Relaxed structures from a DFT study of interstitial C near the interface of SiO2 on 4H-SiC(11-20)

They can include metastable forms and reference structures, such as a clean host or a free molecule. Learned potentials proposed many of the starting structures, and made any amorphous part.

A periodic cell (C81H4O57Si106, net moment 2 μB), relaxed in r2SCAN:
248
Lattice="10.6618 0 0 0 10.0772 0 0.455 0.5969 26.1351" pbc="T T T"
C 8.105 2.126 0.502
Si 2.798 0.161 0.604
C 2.822 2.081 0.573
C 4.544 7.081 0.638
Si 6.337 7.631 0.633
C 6.413 9.529 0.589
Si 8.117 0.222 0.686
Si 4.57 5.192 0.703
C 10.045 7.23 0.721
C 1.082 9.519 0.74
Si 1.019 2.639 0.759
Si 6.33 2.733 0.75
C 0.932 4.534 0.766
C 6.338 4.604 0.798
Si 9.922 5.361 0.771
Si 1.166 7.675 0.87
Si 5.438 0.159 2.135
Si 9.026 2.749 2.116
Si 0.125 0.175 2.211
C 5.46 2.046 2.238
Si 3.696 2.671 2.172
C 3.684 4.553 2.225
C 7.271 7.116 2.188
Si 3.698 7.712 2.223
Si 9.044 7.782 2.209
C 3.666 9.618 2.176
C 9.011 9.67 2.201
C 0.122 2.06 2.254
C 9.037 4.639 2.26
Si 1.909 5.163 2.278
Si 7.255 5.232 2.29
C 1.962 7.032 2.354
Si 2.804 0.161 3.738
Si 8.107 0.243 3.705
C 2.801 2.055 3.733
C 8.131 2.116 3.684
C 4.604 7.092 3.72
Si 6.338 7.739 3.701
C 6.348 9.626 3.691
Si 1.017 2.675 3.791
Si 6.353 2.695 3.762
C 1.022 4.562 3.815
C 6.361 4.577 3.797
Si 4.59 5.195 3.763
Si 9.914 5.224 3.817
C 9.895 7.135 3.796
Si 1.038 7.713 3.828
C 1.03 9.6 3.754
C 7.151 7.109 5.242
Si 8.842 7.857 5.178
C 8.972 9.712 5.24
Si 0.129 0.142 5.293
Si 5.476 0.167 5.27
C 0.142 2.032 5.323
C 5.487 2.058 5.304
Si 3.708 2.665 5.285
Si 9.02 2.674 5.274
C 3.722 4.555 5.306
C 9.032 4.558 5.328
Si 1.951 5.167 5.333
Si 7.254 5.214 5.326
C 2.02 7.073 5.297
Si 3.755 7.713 5.27
C 3.707 9.598 5.276
Si 8.119 0.194 6.838
C 2.846 2.003 6.832
C 8.132 2.075 6.835
C 4.588 7.094 6.841
C 9.329 7.473 6.843
Si 6.344 7.724 6.84
C 1.023 9.565 6.849
C 6.355 9.613 6.829
Si 2.828 10.209 6.835
Si 1.078 2.599 6.862
Si 6.362 2.694 6.852
C 1.143 4.433 6.872
C 6.371 4.585 6.863
Si 10.033 4.98 6.862
Si 4.596 5.198 6.852
C 10.454 6.704 6.856
Si 1.276 7.69 6.871
C 10.802 2.037 8.406
C 5.482 2.061 8.399
Si 3.705 2.667 8.379
Si 9.017 2.668 8.398
C 3.726 4.555 8.398
C 9.035 4.553 8.393
Si 1.954 5.17 8.409
Si 7.258 5.212 8.4
C 7.151 7.106 8.438
Si 3.752 7.713 8.412
C 3.703 9.597 8.389
C 8.975 9.702 8.432
Si 5.474 10.245 8.387
Si 10.788 10.222 8.403
C 2.018 7.076 8.45
Si 8.848 7.848 8.514
C 2.797 2.052 9.909
C 1.036 4.575 9.945
C 6.374 4.579 9.946
Si 4.599 5.198 9.943
Si 9.921 5.217 9.91
C 9.904 7.122 9.903
Si 1.036 7.722 9.926
C 1.017 9.611 9.941
C 6.339 9.626 9.945
Si 2.796 10.235 9.926
C 8.118 2.09 9.954
Si 1.019 2.682 9.952
Si 6.348 2.698 9.954
C 4.589 7.089 9.952
Si 6.328 7.732 9.972
Si 8.105 10.293 9.966
Si 3.668 2.68 11.448
C 5.444 2.071 11.498
C 10.777 2.082 11.52
Si 9.01 2.708 11.48
C 3.698 4.561 11.474
C 9.046 4.595 11.463
Si 1.929 5.208 11.487
Si 7.265 5.212 11.479
C 1.911 7.102 11.475
C 7.283 7.11 11.47
Si 3.686 7.711 11.456
Si 9.051 7.743 11.479
C 3.671 9.602 11.474
C 9.005 9.63 11.477
Si 5.434 10.258 11.478
Si 10.783 10.259 11.488
C 2.736 2.037 12.93
C 4.644 7.038 12.923
C 8.086 2.056 13.01
C 6.38 4.575 13.033
Si 4.597 5.16 13.02
Si 9.953 5.238 12.983
C 9.951 7.12 13.021
Si 1.068 7.746 13.028
Si 6.38 7.743 12.978
C 0.995 9.623 13.027
C 6.302 9.635 13.009
Si 2.761 10.235 13.009
Si 8.082 10.235 13.011
Si 1.019 2.727 13.076
Si 6.331 2.693 13.055
C 1.082 4.624 13.063
Si 3.853 7.682 14.421
Si 3.566 2.596 14.455
Si 8.974 2.738 14.458
C 9.037 4.617 14.492
Si 7.286 5.304 14.514
C 2.071 7.209 14.548
C 7.258 7.164 14.522
Si 9.017 7.708 14.548
C 3.718 9.524 14.502
C 8.984 9.563 14.492
Si 10.694 10.222 14.531
C 5.355 2.042 14.584
C 10.717 2.04 14.603
C 3.723 4.499 14.604
Si 1.991 5.328 14.614
Si 5.445 10.224 14.604
H 8.495 9.94 15.398
H 2.865 2.081 15.647
O 0.96 5.055 15.842
O 4.753 7.262 15.758
O 3.056 9.476 15.829
O 5.464 2.695 15.9
O 6.434 5.006 15.876
Si 10.015 5.316 15.932
O 9.701 6.928 15.871
O 0.558 9.47 15.884
O 6.195 9.466 15.86
O 8.443 2.346 15.978
O 0.333 2.433 16.013
Si 4.984 4.289 16.005
Si 6.29 7.818 15.993
Si 1.777 8.406 15.977
Si 9.676 2.807 16.96
O 9.598 4.427 17.237
O 4.346 4.624 17.438
O 6.94 7.475 17.443
O 1.648 7.594 17.357
O 9.664 2.06 18.356
Si 7.167 8.121 18.925
Si 4.549 4.275 18.994
Si 1.731 7.785 18.955
O 8.611 8.871 18.972
O 5.86 9.059 19.146
O 3.313 8.022 19.211
O 3.995 2.805 19.282
O 6.119 4.313 19.355
O 0.637 8.918 19.357
O 3.7 10.422 19.612
O 1.397 6.466 19.844
Si 4.406 9.018 19.849
Si 9.305 2.103 19.928
O 3.747 5.312 19.912
Si 9.838 9.202 20.002
Si 3.293 1.737 20.237
O 1.702 1.988 20.241
O 7.753 2.436 20.172
O 7.197 7.083 20.156
O 9.687 0.651 20.479
O 10.16 3.2 20.744
Si 6.868 3.69 20.651
Si 2.461 5.696 20.804
Si 0.987 2.969 21.309
O 7.74 4.857 21.329
O 1.743 4.391 21.409
O 9.726 8.379 21.379
O 4.598 8.64 21.407
Si 7.175 6.341 21.593
O 5.787 3.255 21.747
O 3.71 1.774 21.795
O 3.014 6.609 22.028
O 5.655 6.346 22.163
Si 4.41 7.361 22.379
Si 4.994 2.203 22.658
O 8.11 6.991 22.74
O 1.012 2.285 22.787
Si 8.989 8.343 22.809
O 5.907 0.922 22.958
O 7.996 9.576 23.11
Si 7.196 0.663 23.898
O 8.08 2.029 23.908
O 4.415 7.894 23.899
O 4.532 2.884 24.035
O 10.045 3.776 24.035
O 10.137 8.276 23.954
Si 0.859 3.129 24.157
O 2.225 4.017 24.331
O 7.593 4.565 24.417
Si 8.644 3.307 24.727
Si 3.638 3.663 25.113
O 7.441 7.421 25.439
Si 3.958 8.353 25.365
Si 10.301 8.985 25.389
O 6.473 10.475 25.354
O 4.32 5.092 25.517
Si 7.767 5.799 25.486
O 0.964 9.962 25.514
O 3.869 9.993 25.466
O 9.145 10.118 25.5
O 0.756 2.453 25.63
H 6.017 2.886 25.722
O 9.376 5.656 25.671
O 2.468 7.747 25.687
H 1.919 5.528 26.034

A periodic cell (C81H4O57Si106, net moment 2 μB), relaxed in r2SCAN:
248
Lattice="10.6618 0 0 0 10.0772 0 0.455 0.5969 26.1351" pbc="T T T"
C 8.127 2.143 0.488
Si 2.833 0.183 0.596
C 2.848 2.105 0.569
C 4.581 7.104 0.629
C 10.083 7.247 0.649
Si 6.369 7.649 0.627
C 6.448 9.546 0.579
Si 8.149 0.243 0.662
Si 6.354 2.749 0.745
Si 4.596 5.214 0.698
Si 9.948 5.378 0.75
C 1.114 9.541 0.719
Si 1.046 2.663 0.753
C 0.961 4.558 0.756
C 6.361 4.62 0.792
Si 1.204 7.695 0.835
Si 5.474 0.177 2.132
Si 9.046 2.763 2.103
Si 9.078 7.799 2.123
Si 0.154 0.199 2.191
C 0.145 2.084 2.244
C 5.486 2.066 2.237
Si 3.722 2.695 2.168
C 3.711 4.579 2.223
C 9.055 4.648 2.243
C 7.305 7.134 2.178
Si 3.755 7.738 2.217
C 3.702 9.642 2.171
C 9.04 9.69 2.175
Si 1.938 5.191 2.266
Si 7.276 5.249 2.284
C 2.019 7.06 2.318
C 9.949 7.14 3.63
Si 2.833 0.19 3.729
Si 8.14 0.255 3.693
C 2.82 2.084 3.726
C 8.15 2.129 3.678
C 4.67 7.122 3.733
Si 6.422 7.756 3.727
C 1.057 9.63 3.737
C 6.386 9.642 3.693
Si 1.036 2.709 3.778
Si 6.373 2.715 3.763
C 1.04 4.594 3.801
C 6.377 4.603 3.802
Si 4.606 5.223 3.768
Si 9.931 5.239 3.791
Si 1.078 7.739 3.769
Si 9.031 7.859 5.071
C 9.016 9.714 5.224
Si 0.164 0.2 5.278
Si 5.501 0.183 5.266
C 0.153 2.079 5.306
C 5.495 2.076 5.301
Si 3.715 2.706 5.28
Si 9.031 2.686 5.272
C 3.708 4.591 5.307
C 9.038 4.571 5.326
Si 1.928 5.221 5.332
Si 7.277 5.228 5.338
C 2.044 7.116 5.263
C 7.306 7.134 5.294
Si 3.785 7.742 5.266
C 3.73 9.635 5.274
C 10.221 7.442 6.325
Si 2.857 0.212 6.827
C 8.142 2.043 6.836
C 2.834 2.088 6.826
C 4.611 7.106 6.835
Si 1.239 7.842 6.762
C 6.367 9.611 6.829
C 1.092 9.697 6.831
Si 8.141 10.227 6.822
Si 1.04 2.669 6.859
Si 6.369 2.685 6.854
C 1.026 4.556 6.869
C 6.369 4.58 6.868
Si 4.591 5.21 6.855
Si 6.39 7.725 6.856
Si 9.858 4.99 6.965
C 9.649 6.719 7.328
C 10.789 2.033 8.406
C 5.468 2.058 8.398
Si 8.991 2.6 8.434
Si 3.691 2.692 8.383
C 3.684 4.581 8.396
Si 1.896 5.208 8.399
Si 7.226 5.169 8.436
C 1.9 7.114 8.371
Si 3.7 7.72 8.38
C 3.696 9.611 8.379
C 9.017 9.567 8.386
Si 0.145 10.217 8.388
Si 5.472 10.236 8.385
C 8.965 4.435 8.495
C 7.16 7.075 8.459
Si 8.901 7.692 8.617
C 2.783 2.046 9.908
C 4.54 7.08 9.934
Si 1.004 7.71 9.941
C 1.004 9.598 9.942
C 6.326 9.591 9.942
Si 2.786 10.227 9.924
C 8.097 1.999 9.968
Si 1.004 2.67 9.955
Si 6.331 2.659 9.964
C 6.331 4.547 9.97
C 1.014 4.564 9.951
Si 4.558 5.186 9.951
Si 9.889 5.162 9.971
Si 6.3 7.705 9.973
Si 8.107 10.202 9.952
C 9.895 7.067 10.055
C 5.423 2.043 11.506
C 10.758 2.057 11.523
Si 3.648 2.66 11.454
Si 8.982 2.656 11.496
C 3.669 4.541 11.485
C 9.007 4.544 11.506
Si 1.903 5.189 11.499
Si 7.23 5.18 11.502
C 1.894 7.083 11.48
C 7.247 7.079 11.488
Si 3.664 7.693 11.459
C 3.655 9.584 11.473
C 8.99 9.589 11.494
Si 5.421 10.231 11.481
Si 10.766 10.233 11.492
Si 9.023 7.705 11.558
C 2.713 2.013 12.933
C 4.617 7.013 12.928
C 8.061 2.021 13.031
Si 4.569 5.136 13.032
Si 9.921 5.202 13.02
Si 1.042 7.719 13.041
Si 6.352 7.714 12.993
C 0.974 9.596 13.032
C 6.28 9.606 13.017
Si 2.74 10.211 13.009
Si 8.059 10.203 13.024
Si 0.996 2.702 13.081
Si 6.306 2.664 13.068
C 6.35 4.546 13.055
C 1.054 4.598 13.075
C 9.926 7.085 13.085
Si 3.828 7.657 14.427
Si 3.539 2.571 14.462
Si 8.949 2.706 14.479
C 9.007 4.585 14.526
Si 7.257 5.276 14.535
C 7.231 7.137 14.54
C 3.694 9.5 14.502
C 8.959 9.537 14.509
Si 10.671 10.194 14.538
C 5.327 2.016 14.594
C 10.697 2.014 14.607
C 3.694 4.475 14.615
Si 1.962 5.303 14.627
C 2.048 7.184 14.556
Si 8.99 7.68 14.596
Si 5.42 10.2 14.608
H 8.474 9.93 15.41
H 2.838 2.054 15.652
O 4.725 7.24 15.767
O 3.03 9.459 15.828
O 5.439 2.672 15.908
O 0.93 5.04 15.856
O 6.404 4.984 15.897
O 9.655 6.898 15.927
O 0.533 9.441 15.891
O 6.167 9.444 15.866
O 8.435 2.304 16.003
O 0.324 2.41 16.013
Si 4.954 4.265 16.016
Si 9.984 5.29 15.965
Si 6.261 7.796 16.004
Si 1.758 8.383 15.982
Si 9.674 2.772 16.973
O 9.585 4.388 17.265
O 4.316 4.609 17.447
O 1.64 7.575 17.364
O 6.915 7.462 17.454
O 9.692 2.022 18.368
Si 7.16 8.133 18.921
O 8.606 8.885 18.946
Si 4.545 4.277 19.003
Si 1.729 7.792 18.959
O 5.856 9.078 19.137
O 3.315 8.024 19.203
O 4.034 2.793 19.294
O 0.636 8.934 19.341
O 6.117 4.346 19.353
O 3.679 10.418 19.629
Si 4.405 9.021 19.844
Si 9.308 2.097 19.933
O 3.727 5.3 19.921
O 1.394 6.489 19.869
Si 9.832 9.206 19.982
O 7.757 2.455 20.144
Si 3.303 1.744 20.248
O 1.716 2.02 20.241
O 7.2 7.11 20.163
O 9.671 0.645 20.496
Si 6.878 3.709 20.636
O 10.159 3.193 20.753
Si 2.456 5.708 20.823
Si 0.989 2.982 21.317
O 7.758 4.872 21.314
O 9.715 8.36 21.343
O 1.722 4.415 21.432
O 4.611 8.637 21.398
Si 7.188 6.351 21.591
O 5.805 3.267 21.737
O 3.722 1.787 21.805
O 3.028 6.615 22.043
O 5.667 6.341 22.159
Si 4.43 7.365 22.378
Si 5.013 2.22 22.655
O 8.118 7.002 22.744
O 1.03 2.288 22.79
Si 9 8.355 22.784
O 5.924 0.938 22.953
O 8.011 9.591 23.09
Si 7.219 0.678 23.885
O 8.1 2.047 23.893
O 4.464 7.914 23.892
O 10.174 8.316 23.902
O 4.562 2.91 24.032
O 10.066 3.79 24.021
Si 0.88 3.143 24.153
O 2.248 4.03 24.324
O 7.61 4.581 24.407
Si 8.665 3.325 24.714
Si 3.663 3.685 25.108
Si 10.344 9.014 25.341
O 6.503 10.488 25.345
O 7.479 7.438 25.437
Si 4.001 8.379 25.353
O 4.34 5.117 25.513
Si 7.79 5.813 25.478
O 1.005 9.995 25.486
O 3.909 10.018 25.459
O 9.181 10.141 25.475
O 0.775 2.478 25.629
H 6.038 2.898 25.72
O 9.399 5.656 25.657
O 2.509 7.772 25.654
H 1.946 5.55 26.023

A periodic cell (C81H4O57Si106, charge -1, net moment 1 μB), relaxed in r2SCAN:
248
Lattice="10.6618 0 0 0 10.0772 0 0.455 0.5969 26.1351" pbc="T T T"
C 8.137 2.093 0.493
Si 2.847 0.129 0.572
C 2.858 2.054 0.555
C 4.593 7.051 0.63
Si 6.383 7.601 0.639
C 6.463 9.496 0.578
Si 8.16 0.188 0.683
Si 1.053 2.613 0.738
Si 6.365 2.702 0.747
C 0.966 4.506 0.747
Si 4.606 5.163 0.699
C 10.086 7.2 0.707
C 1.121 9.487 0.66
C 6.371 4.573 0.794
Si 9.955 5.329 0.767
Si 1.214 7.643 0.845
Si 0.169 0.144 2.12
Si 5.496 0.127 2.13
Si 9.059 2.707 2.118
C 3.725 9.591 2.137
C 0.154 2.027 2.212
C 5.498 2.015 2.23
Si 3.73 2.642 2.163
C 3.717 4.524 2.213
C 9.06 4.6 2.248
C 7.308 7.086 2.196
Si 3.756 7.687 2.22
Si 9.084 7.751 2.212
C 9.057 9.638 2.191
Si 1.943 5.133 2.267
Si 7.282 5.203 2.293
C 2.02 7.001 2.323
C 1.075 9.565 3.606
Si 2.848 0.139 3.691
Si 8.179 0.178 3.735
C 2.828 2.035 3.708
C 8.166 2.071 3.697
C 4.649 7.071 3.74
Si 6.415 7.713 3.744
C 6.422 9.595 3.682
Si 1.039 2.657 3.76
Si 6.39 2.664 3.762
C 1.041 4.529 3.786
C 6.379 4.555 3.795
Si 4.603 5.176 3.763
Si 9.938 5.188 3.799
C 9.942 7.094 3.767
Si 1.074 7.679 3.78
Si 0.182 0.133 5.131
Si 5.536 0.153 5.24
C 0.138 2.018 5.239
C 3.802 9.578 5.199
C 5.508 2.045 5.288
Si 3.723 2.67 5.268
Si 9.053 2.675 5.283
C 3.714 4.549 5.295
C 9.037 4.566 5.324
Si 1.917 5.122 5.344
Si 7.26 5.195 5.331
C 1.96 7.013 5.291
C 7.269 7.095 5.303
Si 3.726 7.692 5.272
Si 9.047 7.721 5.313
C 9.053 9.61 5.294
C 1.248 9.44 6.436
Si 2.912 10.225 6.725
C 2.875 2.039 6.791
Si 4.573 5.197 6.845
C 4.584 7.097 6.835
Si 1.062 7.65 6.8
Si 6.36 7.735 6.836
C 6.373 9.623 6.825
Si 8.164 0.187 6.859
C 8.149 2.081 6.855
Si 0.977 2.323 6.946
Si 6.359 2.682 6.851
C 1.017 4.496 6.882
C 6.353 4.576 6.863
Si 9.932 5.181 6.871
C 9.917 7.106 6.862
C 0.803 0.401 7.291
C 5.45 2.072 8.401
Si 3.663 2.686 8.357
C 3.674 4.578 8.389
C 8.977 4.636 8.41
Si 1.883 5.188 8.393
Si 7.215 5.241 8.4
C 1.895 7.115 8.404
C 7.225 7.128 8.389
Si 3.67 7.73 8.367
Si 9.012 7.744 8.403
C 3.655 9.615 8.36
Si 5.44 10.254 8.373
Si 8.939 2.769 8.452
C 8.92 9.627 8.469
C 10.644 2.227 8.647
Si 10.575 0.347 8.765
C 2.744 2.089 9.91
C 6.325 4.601 9.947
Si 4.548 5.22 9.93
Si 9.89 5.239 9.941
C 4.555 7.112 9.911
C 9.892 7.131 9.949
Si 6.328 7.746 9.922
Si 0.999 7.753 9.948
Si 2.735 10.273 9.909
C 8.047 2.091 9.98
Si 6.293 2.71 9.961
Si 0.972 2.775 10.048
C 1.015 4.642 9.991
C 6.276 9.632 9.952
Si 8.031 10.27 9.976
C 0.966 9.637 10.078
Si 3.623 2.703 11.449
Si 3.669 7.744 11.438
C 5.395 2.092 11.51
Si 8.964 2.716 11.501
C 3.663 4.587 11.481
C 9.003 4.606 11.482
Si 7.224 5.232 11.476
Si 1.905 5.256 11.51
C 1.899 7.141 11.493
C 7.245 7.13 11.458
Si 9.016 7.766 11.482
C 3.628 9.633 11.47
C 8.961 9.655 11.509
Si 5.385 10.277 11.479
C 10.736 2.113 11.606
Si 10.747 10.288 11.588
C 2.696 2.062 12.944
C 4.614 7.064 12.918
C 8.043 2.076 13.041
C 6.345 4.597 13.04
Si 4.564 5.186 13.018
Si 9.918 5.259 12.996
C 9.92 7.143 13.033
Si 1.041 7.773 13.044
Si 6.348 7.766 12.966
C 6.262 9.657 13.016
Si 2.726 10.258 13.015
Si 8.041 10.256 13.035
Si 6.29 2.714 13.061
Si 0.982 2.757 13.126
C 1.051 4.655 13.088
C 0.963 9.645 13.108
Si 3.823 7.705 14.416
Si 3.532 2.621 14.462
Si 8.938 2.759 14.482
C 9.003 4.639 14.51
Si 7.253 5.327 14.514
C 7.228 7.188 14.516
C 3.687 9.547 14.504
C 8.949 9.588 14.522
C 5.317 2.065 14.593
C 3.692 4.526 14.614
Si 1.956 5.355 14.631
C 2.042 7.231 14.563
Si 8.987 7.731 14.555
Si 5.41 10.247 14.605
Si 10.662 10.244 14.593
C 10.688 2.067 14.652
H 8.448 9.949 15.428
H 2.836 2.118 15.662
O 4.723 7.289 15.759
O 3.009 9.517 15.824
O 5.442 2.722 15.906
O 6.402 5.039 15.883
O 0.925 5.083 15.864
Si 9.979 5.341 15.946
O 9.662 6.951 15.887
O 6.161 9.491 15.865
O 8.408 2.377 16.009
Si 4.956 4.312 16.005
Si 6.262 7.843 15.982
Si 1.748 8.43 15.985
O 0.51 9.481 15.952
O 0.3 2.46 16.061
Si 9.639 2.84 16.986
O 9.561 4.461 17.261
O 4.33 4.636 17.45
O 6.921 7.502 17.433
O 1.661 7.597 17.36
O 9.639 2.081 18.377
Si 7.167 8.135 18.913
Si 4.555 4.247 18.991
Si 1.747 7.771 18.955
O 8.618 8.876 18.964
O 3.336 7.981 19.219
O 5.864 9.078 19.158
O 4.05 2.753 19.253
O 6.126 4.302 19.348
O 0.655 8.906 19.364
O 3.649 10.384 19.61
O 1.405 6.451 19.837
Si 9.301 2.091 19.948
O 3.735 5.243 19.936
Si 4.406 9.005 19.852
Si 9.85 9.19 19.996
O 7.204 7.08 20.129
Si 3.306 1.724 20.222
O 1.724 2.031 20.219
O 7.747 2.41 20.2
O 9.707 0.639 20.478
Si 6.871 3.681 20.649
O 10.156 3.185 20.766
Si 2.458 5.683 20.813
Si 0.992 2.97 21.313
O 7.755 4.852 21.303
O 1.711 4.407 21.44
O 9.732 8.356 21.364
O 4.605 8.637 21.411
Si 7.181 6.333 21.564
O 5.789 3.262 21.748
O 3.738 1.752 21.775
O 3.021 6.609 22.021
O 5.655 6.322 22.114
Si 4.426 7.346 22.371
Si 5.014 2.186 22.65
O 8.101 6.984 22.718
O 1.046 2.258 22.773
Si 8.999 8.322 22.799
O 5.942 0.915 22.941
O 8.024 9.567 23.096
Si 7.227 0.652 23.891
O 8.115 2.013 23.893
O 4.469 7.854 23.892
O 10.146 8.231 23.938
O 4.552 2.857 24.026
O 10.079 3.75 24.02
Si 0.895 3.105 24.144
O 2.259 3.997 24.312
O 7.631 4.542 24.409
Si 8.682 3.284 24.728
Si 3.668 3.642 25.11
O 6.518 10.448 25.343
O 7.491 7.393 25.44
Si 4.008 8.319 25.359
Si 10.344 8.948 25.368
O 1.03 9.9 25.424
O 3.921 9.959 25.431
O 4.357 5.069 25.503
Si 7.804 5.768 25.49
O 9.208 10.101 25.493
O 0.798 2.417 25.604
H 6.052 2.866 25.713
O 9.414 5.619 25.662
O 2.52 7.704 25.664
H 1.947 5.51 26.016

A periodic cell (C81H4O57Si106, charge -1, net moment 1 μB), relaxed in r2SCAN:
248
Lattice="10.6618 0 0 0 10.0772 0 0.455 0.5969 26.1351" pbc="T T T"
C 8.088 2.096 0.488
Si 2.783 0.139 0.594
C 2.81 2.063 0.565
C 4.54 7.06 0.641
Si 6.329 7.607 0.642
C 6.398 9.503 0.58
Si 8.097 0.191 0.676
Si 1.006 2.62 0.739
Si 6.315 2.708 0.748
C 0.921 4.513 0.746
Si 4.559 5.171 0.703
C 10.034 7.206 0.705
C 1.058 9.495 0.66
C 6.325 4.579 0.793
Si 9.909 5.334 0.761
Si 1.162 7.649 0.846
Si 5.415 0.134 2.132
Si 0.105 0.151 2.116
Si 9.012 2.71 2.111
C 0.108 2.031 2.213
C 5.447 2.023 2.233
Si 3.683 2.653 2.175
C 3.675 4.536 2.219
C 9.017 4.603 2.242
C 7.254 7.093 2.198
Si 3.699 7.699 2.232
Si 9.032 7.755 2.209
C 3.647 9.603 2.17
C 8.986 9.641 2.183
Si 1.899 5.136 2.266
Si 7.239 5.209 2.29
C 1.968 7.004 2.322
C 1.012 9.571 3.601
Si 2.774 0.159 3.738
Si 8.065 0.179 3.706
C 2.792 2.051 3.735
C 8.118 2.07 3.684
Si 6.355 7.719 3.746
C 6.308 9.6 3.686
Si 0.996 2.648 3.769
Si 6.35 2.671 3.759
C 1.004 4.522 3.787
C 6.339 4.563 3.791
Si 4.567 5.201 3.765
Si 9.903 5.184 3.792
C 4.59 7.099 3.757
C 9.899 7.092 3.757
Si 1.029 7.682 3.78
Si 10.673 10.178 5.06
C 0.095 1.983 5.246
C 8.911 9.596 5.224
Si 5.458 0.161 5.276
C 5.494 2.052 5.298
Si 3.73 2.71 5.279
Si 9.02 2.666 5.269
C 9.007 4.546 5.309
C 3.705 4.577 5.294
Si 1.901 5.119 5.333
Si 7.235 5.191 5.324
C 1.925 7.002 5.282
C 7.225 7.086 5.291
Si 3.669 7.712 5.309
Si 8.995 7.703 5.297
C 3.655 9.615 5.316
C 0.801 9.296 6.397
Si 8.156 0.178 6.829
C 8.149 2.071 6.846
C 2.961 2.165 6.842
Si 4.577 5.21 6.85
C 9.861 7.024 6.834
C 4.58 7.106 6.839
Si 0.989 7.568 6.787
Si 6.356 7.733 6.838
C 6.367 9.623 6.835
Si 2.977 0.301 6.942
Si 1.038 2.312 6.897
Si 6.367 2.684 6.858
C 1.02 4.491 6.867
C 6.354 4.576 6.867
Si 9.915 5.136 6.854
C 1.212 0.315 7.225
C 5.501 2.076 8.424
Si 3.731 2.739 8.398
Si 8.997 2.732 8.429
C 3.707 4.614 8.413
C 9.003 4.598 8.409
Si 1.904 5.187 8.382
Si 7.245 5.23 8.398
C 1.908 7.122 8.383
C 7.251 7.126 8.384
Si 3.697 7.736 8.377
Si 9.046 7.732 8.376
C 3.771 9.614 8.442
C 9.062 9.633 8.388
Si 5.518 10.254 8.413
Si 10.791 0.315 8.631
C 10.728 2.179 8.572
C 2.801 2.087 9.921
Si 4.593 5.233 9.944
Si 9.925 5.226 9.93
C 4.598 7.121 9.918
C 9.929 7.121 9.931
Si 1.039 7.748 9.94
Si 6.378 7.745 9.924
Si 2.812 10.265 9.947
Si 8.153 10.261 9.942
C 8.122 2.078 9.968
Si 6.362 2.706 9.966
Si 1.023 2.752 10.016
C 1.048 4.625 9.978
C 6.368 4.598 9.953
C 6.389 9.63 9.956
C 1.035 9.629 10.064
Si 3.719 7.74 11.446
C 5.457 2.087 11.513
Si 3.68 2.699 11.457
Si 9.023 2.708 11.491
C 3.71 4.583 11.485
C 9.05 4.598 11.477
Si 1.948 5.244 11.5
Si 7.272 5.226 11.478
C 1.946 7.132 11.483
C 7.295 7.123 11.46
Si 9.067 7.756 11.472
C 3.703 9.629 11.494
C 9.033 9.643 11.494
Si 5.467 10.272 11.483
C 10.794 2.104 11.585
Si 10.809 10.278 11.567
C 2.752 2.056 12.95
C 4.665 7.057 12.922
C 8.1 2.067 13.029
C 6.394 4.59 13.042
Si 4.613 5.18 13.022
Si 9.967 5.252 12.989
C 9.97 7.135 13.025
Si 1.091 7.766 13.037
Si 6.4 7.759 12.969
C 6.327 9.649 13.022
Si 8.105 10.247 13.02
Si 2.788 10.253 13.028
Si 1.036 2.749 13.114
Si 6.346 2.707 13.064
C 1.099 4.647 13.081
C 1.024 9.64 13.094
Si 3.872 7.698 14.419
Si 3.586 2.614 14.467
Si 8.99 2.752 14.47
C 9.053 4.631 14.504
Si 7.303 5.319 14.515
C 7.279 7.179 14.518
Si 9.039 7.722 14.548
C 3.742 9.54 14.517
C 9.007 9.578 14.508
C 5.373 2.058 14.598
C 10.737 2.059 14.642
C 3.741 4.519 14.614
Si 2.006 5.346 14.625
C 2.09 7.224 14.56
Si 5.469 10.239 14.611
Si 10.718 10.238 14.578
H 8.504 9.944 15.41
H 2.89 2.109 15.667
O 4.772 7.276 15.759
O 3.07 9.496 15.841
O 5.486 2.717 15.913
O 6.451 5.03 15.884
O 0.975 5.071 15.858
Si 10.029 5.332 15.94
O 9.716 6.943 15.879
O 0.569 9.483 15.939
O 6.218 9.479 15.871
O 8.448 2.37 15.991
Si 5.002 4.31 16.006
Si 6.309 7.829 15.984
Si 1.796 8.422 15.985
O 0.34 2.449 16.057
Si 9.673 2.83 16.977
O 9.606 4.451 17.253
O 4.362 4.642 17.442
O 6.949 7.481 17.44
O 1.676 7.593 17.36
O 9.639 2.074 18.37
Si 7.17 8.12 18.919
Si 4.556 4.263 18.989
Si 1.74 7.772 18.955
O 8.611 8.875 18.972
O 3.32 8.003 19.232
O 5.863 9.056 19.155
O 3.998 2.789 19.258
O 6.125 4.284 19.354
O 0.643 8.901 19.363
O 3.69 10.408 19.604
O 1.402 6.447 19.833
Si 9.3 2.094 19.942
O 3.755 5.287 19.922
Si 4.409 9.011 19.856
Si 9.842 9.193 20.001
O 7.199 7.068 20.139
Si 3.29 1.73 20.219
O 1.7 1.994 20.22
O 7.747 2.406 20.208
O 9.706 0.644 20.479
O 10.156 3.197 20.748
Si 6.863 3.67 20.66
Si 2.465 5.686 20.802
Si 0.987 2.963 21.302
O 7.736 4.844 21.323
O 1.74 4.386 21.407
O 9.715 8.362 21.369
O 4.599 8.642 21.416
Si 7.164 6.327 21.577
O 3.705 1.767 21.777
O 5.773 3.253 21.752
O 3.008 6.609 22.021
O 5.641 6.331 22.134
Si 4.408 7.354 22.38
Si 4.981 2.19 22.656
O 8.087 6.981 22.725
O 1.015 2.268 22.77
Si 8.971 8.328 22.798
O 5.896 0.91 22.944
O 7.984 9.566 23.089
Si 7.184 0.647 23.89
O 8.066 2.014 23.892
O 4.43 7.872 23.9
O 10.112 8.239 23.938
O 4.513 2.866 24.029
O 10.033 3.748 24.015
Si 0.851 3.111 24.143
O 2.217 4.002 24.314
O 7.582 4.545 24.408
Si 8.634 3.286 24.725
Si 3.625 3.647 25.114
O 6.463 10.446 25.339
O 7.438 7.398 25.442
Si 3.96 8.33 25.368
Si 10.291 8.955 25.37
O 0.973 9.912 25.425
O 4.311 5.075 25.508
Si 7.756 5.774 25.488
O 3.873 9.97 25.46
O 9.144 10.098 25.488
O 0.752 2.426 25.604
H 6.001 2.868 25.717
O 9.367 5.625 25.655
O 2.469 7.717 25.663
H 1.903 5.515 26.015
